Compound & Space group & System & Theory & Result \\
\hline
Au$_6$GeBi$_2$ & P$\bar{3}$m1 & (10$\bar{1}$0) slab, 10.1-Å-thick slab & PBEsol & mean distance to the nearest neighbour 2.686 Å; distance between the film's outermost nuclei 8.181 Å; shortest distance between two atoms 2.512 Å \\
Pt$_4$Ca$_3$Si$_2$ & C2/m & neutral missing platinum atom (9-fold site), calculated in a cell of 27 atoms & r2SCAN & largest shift of a host atom 0.270 Å \\